Computed values

Sn-O hydrolysis step in acidic wet etching of SnO₂ (modeled by the Sn(OH)₃-OSn(OH)₃ cluster) with aqueous H₃O⁺, 3 further explicit waters, etchant at 1 mol/L, hydrolysis; r2SCAN-D4/SMD//B3LYP-D4 (remark: this method missed its lab check; the change with temperature is unreliable; the metal has fewer neighbors than in many solids, so may react far more easily than its film; the metal may hold too few waters; ωB97M-V's barriers on metals are below measured ones; forms with a further bridge, which can be much lower, were left out); log10 of the Eyring rate per bond in s⁻¹ (80 °C, 1 mol/L of etchant) 6.1; log10 of the Eyring rate per bond in s⁻¹ (160 °C, 1 mol/L of etchant) 7.2
NH2 adsorbed on Mo(321) precovered with 3.0 (CH3)3CN per nm², 1.67 nm² cell; r2SCAN+rVV10//rev-vdW-DF2 (remark: the same calculation in rev-vdW-DF2 missed its lab check on clean surfaces; the layer has a lower arrangement that the search missed; the search may have missed a lower arrangement of the layer; the clean surface's cell may differ in width); change in adsorption energy from the clean surface (positive if weaker) 0.18 eV
freestanding (111)-oriented Hf₀.₅Zr₀.₅O₂ thin film 5 cation layers thick, cut from the ferroelectric orthorhombic Pca2_1 phase, polar axis c, Hf and Zr in alternate planes, with 1 × (O²⁻ added on the positive face and O²⁻ taken off on the negative face) per 45 Å² cell; LDA on r2SCAN+rVV10 geometries (remark: not checked against measurements; includes the effect of the field from its faces' net charge); excess energy per surface area (mean of both faces, relative to the crystal) 1.575 J/m²; energy relative to the bulk monoclinic (P21/c) phase 489.4 meV per cation; energy change from the bare film (per pair of charges put on the faces, negative if favorable) -0.089 eV
WSi2 (space group I4/mmm), F trapped at a vacancy of W, F next to 1 Si; r2SCAN meta-GGA (remark: rough, from a coarse k-mesh); relaxation volume 3.7 Å³
reaction Ru(cyclo[CCHCHCHCH])(Cp)* → Ru(Cp)* + cyclo[CCHCHCHCH]* on Al/Ru-terminated RuAl(110); rev-vdW-DF2 (remark: the barrier may be too low, as DFT didn't follow the whole path); Ru-C distance in the transition state (breaking bond) 2.89 Å; magnitude of the transition state's imaginary frequency (rigid slab) 8 cm-1; net Bader charge on the adsorbate in the transition state -1.06 e; zero-point correction to the forward barrier -0.08 eV
non-crystalline In–Ga–Zn oxide with [In]:[Ga]:[Zn] = 2:3:1, O atom (bonded to 3 Ga; 1.97 Å from the defect) at an O vacancy holding two H (charge +2; as one H on metal and a hydroxyl; the missing O was bonded to 2 In and 2 Ga; nearest metals Ga at 1.9 Å, Ga at 2.4 Å, In at 2.5 Å, In at 3.0 Å and In at 3.4 Å); r2SCAN meta-GGA (remark: such values missed their lab check; a learned potential made the glass); quadrupole coupling C_Q of ¹⁷O 4.70 MHz; field-gradient asymmetry η 0.43
cubic SrTiO₃ (Pm-3m) with Cl/(Cl+O) = 2.08% (1.0×10²¹ cm⁻³), periodic array of neutral dopants, at the undoped r2SCAN lattice, no spin-orbit coupling; HSE06 on r2SCAN geometries (remark: this method missed its lab check; forms that distort the whole host were lower); Fermi level above the valence band edge 3.565 eV; optical effective mass of the electrons 0.690 m_e; unscreened plasma energy 1.45 eV
MgZnO2 (Pmc21) with W on 6.25% of the Mg sites (1.3×10²¹ cm⁻³), ordered alloy, periodic array of neutral dopants, at the undoped r2SCAN lattice, site symmetry m, no spin-orbit coupling; TASK on r2SCAN geometries (remark: not checked against measurements; another form is close in energy, and other methods may prefer it); mean energy of the second-lowest minority-spin W d level in the conduction band (above the valence band edge) 6.26 eV; bottom of the second-lowest minority-spin W d level in the conduction band (above the valence band edge) 5.87 eV; top of the second-lowest minority-spin W d level in the conduction band (above the valence band edge) 6.60 eV; filling of the second-lowest minority-spin W d level in the conduction band 0.0 %; share on W of the second-lowest minority-spin W d level in the conduction band 53 %
hexagonal GaN, Ca-Mn pair (Ca(Ga)–Mn(Ga)), net spin 3 μB at charge 0 and 4 μB at charge -1; r2SCAN meta-GGA (remark: this method missed its lab check); transition level above valence band (0/-1) 1.27 eV; transition level below conduction band (0/-1) 1.09 eV
non-crystalline HfO₂ layer over a non-crystalline InGa₃Zn₂O₈ underlayer, O atom (bonded to 1 H at 1.00 Å, 1 Ga at 1.88 Å and 1 In at 2.12 Å; bonded to the added H; 2.5 Å into the amorphous InGa3Zn2O8 from the interface) at a Ga vacancy with added 2 H (charge -1; 2.9 Å into the amorphous InGa3Zn2O8 from the interface) in a stack; r2SCAN ΔSCF on HSE06 geometries (remark: atoms' shifts narrowly missed their lab check; one small model of the interface; includes a wider rearrangement of the stack); core-level O 1s binding-energy shift (relative to the same atom without the defect) 1.30 eV
Ga-site Cu near the a-HfO₂/a-InGaZnO₄ interface, 3.1 Å into the amorphous InGaZnO4 from interface 1; HISS (remark: one site in one model); transition level above valence band of amorphous InGaZnO4 (0/-1) 1.41 eV
4H-SiC (space group P6₃mc, hexagonal), Sc-vacancy pair (Sc(Si)–Vac(C)), 4H polytype, charge +1, on the C site with 4 Si at 1.88 to 1.90 Å and the Si site with 4 C at 1.88 to 1.89 Å, atom: Sc with 4 C at 2.12 to 2.90 Å, part of the defect; HSE06 ΔSCF on r2SCAN geometries (remark: such values missed their lab check, which had only other elements); core-level Sc 2p binding-energy shift (relative to Sc on Si's site at charge -1) 1.63 eV
2H-AlN, B-Ge pair (B(Al)–Ge(Al)), charge 0, spin 1/2, about C1 symmetry, nucleus: Al with 4 N at 1.85 to 1.90 Å, 3.24 Å from the atom with the most spin; r2SCAN on HSE06 geometries (remark: this charge is never the stable one; the isotropic part lacks core polarization); isotropic ²⁷Al hyperfine coupling a 38.7 MHz; axial ²⁷Al hyperfine coupling b (A∥ = a + 2b) 2.79 MHz
an O vacancy near the interface of amorphous Al2O3 on monolayer WSe2, 4.8 Å into the amorphous Al2O3 from interface 1, at a site bonded to 3 Al; HSE06+D3(BJ) (remark: one site in one model; includes a wider rearrangement of the stack; a lower structure may be missing; this method missed its lab check); effective correlation energy U (charge +1) -1.34 eV
a 3-atom Re cluster on monolayer MoTe2, lowest form found, unreacted with the surface; r2SCAN+rVV10 (remark: this method missed its lab check; rests on an intact structure that is metastable against reacting with the surface); energy per atom relative to the bulk metal 4.44 eV; binding energy per atom against free atoms (positive if bound) 3.52 eV
gas-phase ligand exchange between RuCl₄ and AlH(CH₃)₂ to form RuHCl₃ and Al(CH₃)₂Cl; ωB97X-D3(BJ) (remark: a ground state's spin is unsure); Ru-H distance (new bond in the first product) 1.52 Å; Ru-H Mayer bond order (new bond in the first product) 0.95; Hirshfeld charge on the Ru in the first product 0.44 e
cubic diamond (C), Ce on a lattice site (Ce(C)), neutral; PBEsol (partly with r2SCAN force constants) + T-matrix (remark: not checked against measurements; from a small supercell, whose images affect the defect strongly); lowest resonant phonon-scattering frequency (sharp or broad, from the scattering phase shifts) 3.5 THz
GaAs(110) surface carrying 1.5 adsorbed bromine atoms per nm², with no adsorbates beforehand, 1.35 nm² cell; rev-vdW-DF2//r2SCAN+rVV10 (remark: r2SCAN+rVV10 missed its lab check on level shifts); shift of the vacuum level from the unmodified surface (against the potential deep in the slab) 0.38 eV
F interstitial in 2:1:3 (In:Ga:Zn) amorphous In-Ga-Zn oxide, mean over sites; HISS + transition-state theory with r2SCAN prefactors (remark: a learned potential made the glass; not checked against measurements; a lower hop is often missed; one hop doesn't show how mobile it is); log10 of the lowest-barrier hop's rate per second (charge -1, F moves to another place, at 100 °C) -0.5; log10 of the lowest-barrier hop's rate per second (charge -1, F moves to another place, at 250 °C) 3.4; log10 of the lowest-barrier hop's rate per second (charge -1, F moves to another place, at 400 °C) 5.5
TS of the protolysis Co(CH₂CHCH₂)(CO)₃(g) + H₂O₂(g) → Co(OOH)(CO)₃(g) + CH₃CHCH₂(g), triplet path; ωB97X-D3(BJ); magnitude of the imaginary frequency 1282 cm-1; total Hirshfeld charge on the first reactant's atoms 0.11 e; net spin population on the first reactant's atoms 1.92
subsurface Cl_i in CuAl₂(001) (θ phase, Al termination), 1.4 Cl atoms/nm², most stable site 2.15 to 5 Å deep; RPBE on rescaled rev-vdW-DF2 geometries (remark: the same calculation in rev-vdW-DF2 missed its lab check on pure metals; metastable, as a structure with a displaced host atom lies lower); absorption energy (Cl taken from gaseous HCl minus ½ H2, negative if exothermic) 2.73 eV; energy relative to Cl on the surface 4.02 eV
H₂(ads) → 2 H(ads) on Co/Si-terminated CoSi(100), H precoverage 17.9 nm⁻², 1.17 nm² cell; harmonic transition-state theory on r2SCAN+rVV10//rev-vdW-DF2 (remark: the same calculation in rev-vdW-DF2 missed its lab check on clean surfaces' barriers; getting through the layer probably has a higher barrier; the slab's lower magnetic state isn't used); log10 of the forward rate constant in s⁻¹ (200 °C) 10.9; log10 of the forward rate constant in s⁻¹ (300 °C) 10.7; log10 of the forward rate constant in s⁻¹ (400 °C) 10.6; log10 of the backward rate constant in s⁻¹ (300 °C, per site at unit coverages) 12.9; log10 of the reaction probability per collision from the gas (300 °C, if the layer doesn't block it) -1.1
the aqueous cleavage of the B-O bond of B(OH)F-OSi(OH)3 (a cluster model of borosilicate glass) by H2PO4⁻, 3 further explicit waters, etchant at 1 mol/L, associative path; r2SCAN-D4/SMD//B3LYP-D4 (remark: this method missed its lab check; no saddle was found, so a constrained structure stands in for it); Gibbs energy of the first transition state relative to the separated reactants (B-O forms, 25 °C) 4.1 kJ/mol
m-ZrO₂, Ga-Ta pair (Ga(Zr)–Ta(Zr)), in its lowest form at each charge; HSE06 hybrid DFT (remark: the supercell may bias an open shell's anisotropy; not checked against measurements); slope of the formation energy with tensile biaxial strain in the (001) plane (charge -1, Fermi level at the valence band top) 154 meV/%; slope of the formation energy with tensile strain under uniaxial stress along [100] (charge -1, Fermi level at the valence band top) -5 meV/%
gas-phase conversion of MoO₂I₂ to MoO₂(SiCl₃)I via silylation by Si₂Cl₆ with release of SiCl₃I; ωB97M-V//ωB97X-D3(BJ) (remark: not checked against measurements; a lower saddle may exist); activation enthalpy at 298 K (from separated reactants, singlet path) 233.2 kJ/mol
[Cr(C₂H₈N₂)(OH)(H₂O)₃]2+ (solvent: water), octahedral, quartet, ligand bound by 2 amine N; ligand, in any protonation state: ethylenediamine; B3LYP-D4/C-PCM with no outer waters; bond length from Cr to the ligand's amine N 2.068 Å; bond length from Cr to hydroxide 1.869 Å; shortest bond length from Cr to water 2.057 Å; longest bond length from Cr to water 2.089 Å
hydroxylated monoclinic HfO₂(1̄11) with 2.3 terminal OH, 2.3 bridging OH and 2.3 H₂O per nm², reaction O-H* + GaMe3 → O-GaMe2* + CH4 (first ligand exchange), 1.31 nm² cell; HSE06-D3(BJ)//r2SCAN+rVV10 (remark: not checked against measurements; other bonds change too); adsorption energy before reaction (negative if bound) -1.11 eV
carbon at an interstitial site near the interface of nitrided SiO₂ with the polar basal faces of 4H-SiC, 2.2 Å into the amorphous SiO2 from interface 2, the C face, (000-1), of 4H-SiC against nitrided SiO2, bonded to 1 O + 1 Si at charge +2, bonded to 1 O + 2 Si at charge -2; HSE06 hybrid DFT (remark: one site in one model; includes a wider rearrangement of the stack; not converged with the cell's size; this method missed its lab check; includes rebonding); mass-weighted displacement ΔQ between the charge states (+2/0) 8.5 amu^½ Å
amorphous gallium zinc oxide with an atomic Ga:Zn ratio of 1:5, O atom (bonded to 1 Ga and 3 Zn; 3.45 Å from the defect) at an O vacancy holding one H (charge -1; as H on metal; the missing O was bonded to 4 Zn; nearest metals Zn at 1.6 Å, Zn at 1.8 Å, Zn at 2.1 Å, Zn at 2.3 Å and Zn at 3.1 Å); r2SCAN meta-GGA (remark: such values missed their lab check; a learned potential made the glass; it may ionize in a larger cell; metals trap two of the electrons, and in HSE06 such forms are almost never as stable as charge +1); quadrupole coupling C_Q of ¹⁷O 3.40 MHz; field-gradient asymmetry η 0.55
the reaction Al(CH3O)Cl* → AlCl* + CH3O* on Al-terminated D023-ZrAl3(110); RPBE//rev-vdW-DF2 (remark: this method puts whole depositions too far uphill); reaction energy (each species adsorbed separately) 0.30 eV
shorted parallel-plate capacitor made of (0001)-oriented WZ Al₀.₈₆B₀.₁₄N and (111)-oriented, vanadium-terminated VN electrodes, 8 cation planes thick, ordered alloy with zigzag chains of the rarer cation, rock-salt VN strained to fit the film, single domain; r2SCAN+rVV10 (remark: not checked against measurements); mean out-of-plane polar cation-anion offset in the bulk 0.56 Å
the aqueous cleavage of the Ge-O bond of Ge(OH)F2-OSiH3 (a cluster model of SiGe's oxide) by acid hydrolysis with H3O⁺, 3 further explicit waters, etchant at 1 mol/L, associative path; r2SCAN-D4/SMD//B3LYP-D4 (remark: this method missed its lab check; probably too high, as the hydronium must stay beside the bond); Gibbs energy of the third intermediate relative to the separated reactants (adduct, 25 °C) 26.2 kJ/mol; Gibbs energy of the fourth transition state relative to the separated reactants (Ge-O breaks, 25 °C) 45.4 kJ/mol; Gibbs energy of the product complex relative to the separated reactants (25 °C) 28.2 kJ/mol